Calculated properties

At the DFT-PBE level, TiWNi4 (C2/m) (+2% biaxial strain in the (010) plane, other dimensions held) shows a density of electronic states g(E) within roughly 0.2 eV on either side of the Fermi level of 0.698 states/eV per atom, an elastic strain energy of 13.54 meV/atom and a mean in-plane normal stress in the tension-positive convention of 8.636 GPa.